Calculated properties

## HfSiO4 (I41/amd), P on Si's site next to Y on Hf's site, in its lowest form at each charge
HSE06 results
remark: not checked against measurements
change in defect formation energy at -1.5% volumetric strain under hydrostatic deformation, charge state -2, Fermi level at the VBM: 303 meV
change in defect formation energy at +1.5% volumetric strain under hydrostatic deformation, charge state -2, Fermi level at the VBM: -315 meV
ΔE_form (-2% biaxial strain, (001) plane, q = -2, EF at VBM): 389 meV
ΔE_form (+2% biaxial strain, (001) plane, q = -2, EF at VBM): -416 meV
formation energy at -1% strain under [100] uniaxial stress relative to the unstrained crystal, charge state -2, energetically most favourable orientation, Fermi level at the valence band maximum: 86 meV
formation energy at +1% strain under [100] uniaxial stress relative to the unstrained crystal, charge state -2, energetically most favourable orientation, Fermi level at the valence band maximum: -95 meV

## Al(NMe2)3 adsorbed on bare monoclinic ZrO2(-111), non-dissociative adsorption, θ = 0.75 nm⁻²
r2SCAN+rVV10 results
net atoms-in-molecules (Bader) charge on the adsorbate: 0.20 e
vacuum level shift upon adsorption: -0.33 eV

## cubic Al1 As8 Ga7 (F4̄3m, cubic), antimony-for-aluminum substitution, atomically ordered alloy
r2SCAN results
number of unpaired electrons in the +2 charge state: 0.0
number of unpaired electrons in the +1 charge state: 1
number of unpaired electrons in the 0 charge state: 0.0
Sb local moment for q = +1 (PAW sphere): 0.09 μ_B

## single Mo adatom at an A step (with a square microfacet) of fcc Co(111)
RPBE results
remark: the adatom is metastable, as it's lower once it enters or rearranges the surface; functionals disagree on its spin
distance to the nearest Co atom at the step's foot: 2.36 Å
Bader charge at the step's foot: 0.40 e
absolute value of the Hirshfeld magnetic moment at the step's foot: 1.25 μ_B

## one-third dissociated H₂S monolayer on zinc-blende ZnS(110) (one molecule per surface Zn, fragments SH and H), band of the antisymmetric deformation of CH3 bonded to Si (6 modes per cell) at the reacting site after the step S-H* + SiMe3(NMe2) → S-SiMe3* + HNMe2, simulation cell of 1.2 nm²
rev-vdW-DF2 results
remark: not checked against measurements; the product may have lower forms
per-cell infrared absorption intensity for light polarized normal to the surface: 7.7 km/mol

## α-Al₂O₃ (R3̄c, rhombohedral), calcium–zinc defect pair (Ca_Al–Zn_Al), charge state -1, total spin 1/2, approximate point group C1
r2SCAN on HSE06 geometries results
total spin population on the Al atoms: -0.01 electrons
total spin population on the Ca atoms: 0.01 electrons
total spin population on the O atoms: 0.97 electrons
total spin population on the Zn atoms: 0.03 electrons

## dissociation of adsorbed SiH₂I₂ into SiHI₂* and H* on Si-terminated MoSi₂(112) (tetragonal phase) bearing 4.0 N(CH₃)₂ per nm², A = 1.24 nm²
optB88-vdW//rev-vdW-DF2 results
remark: not checked against measurements; the surface itself rearranges
reaction energy at infinite separation of the adsorbed species: -0.07 eV

## vapor-phase conversion of PtH₃F₃ and AlH₃ into PtH₄F₂ and AlH₂F by exchange of ligands
ωB97X-D3(BJ) results
remark: a species has a lower, rearranged form; a species is a high-lying triplet, not what would really form
Pt-H distance (new bond, first product): 1.61 Å
Mayer bond order of the new Pt-H bond in the first product: 0.74
charge on Pt in the first product from Hirshfeld population analysis: 0.53 e

## 4H-SiC, fluorine–silicon defect pair (F_C–Si_C), 4H polytype, charge -1, C1 symmetry, atom: the defect's F, with 1 Si as neighbours
HSE06 at r2SCAN's lattice results
remark: the structure may be metastable in r2SCAN
Einstein wavenumber ν̃_E in the stiffest direction with the remaining atoms held fixed: 716 cm⁻¹

## amorphous SrTiO3, reaction Sr-O + HF → Sr-F + H-O of one molecule with one Sr-O bond, at one 2.66 Å bond picked for a low transition state, with the attacked Sr bonded to 7 O, and the leaving O to 1 Ti and 3 Sr at angles of 81°, 107° and 136° to the bond
r2SCAN+rVV10 results
remark: this method missed its lab check on reaction energies; a learned potential made the glass; other bonds change too; the search is unsure in glasses with a metal; the molecule falls apart with no barrier; the attacked bond doesn't fully break
ΔG_rxn (25 °C, each gas at 1 bar): -1.04 eV
ΔG_rxn (400 °C, each gas at 1 bar): -0.49 eV
ΔG_rxn (900 °C, each gas at 1 bar): 0.22 eV

## the gas-phase insertion GeCl4 + SiHCl → GeCl3SiHCl2
transition-state theory with Eckart tunneling on CCSD(T)//ωB97X-D3(BJ) results
remark: the same calculation in ωB97M-V missed its lab check on rates; may be far slower at low pressure; its basis overbinds saddles with such heavy atoms, so the barrier is probably too low
log10(k∞/cm³ molecule⁻¹ s⁻¹) at 100 °C: -16.1
log10(k∞/cm³ molecule⁻¹ s⁻¹) at 200 °C: -15.7
log10(k∞/cm³ molecule⁻¹ s⁻¹) at 300 °C: -15.4
log10(k∞/cm³ molecule⁻¹ s⁻¹) at 400 °C: -15.2

## gas-phase oxygen transfer Ir(EtCp)(CO) + N2O → IrO(EtCp)(CO) + N2
PBE0-D3(BJ)//ωB97X-D3(BJ) results
remark: the same calculation in ωB97M-V missed its lab check on activation energies; strong spin-orbit coupling is left out; a far lower saddle may exist
singlet TS enthalpy at 298 K with respect to the isolated reactants (step 1 of 2): -33.8 kJ mol⁻¹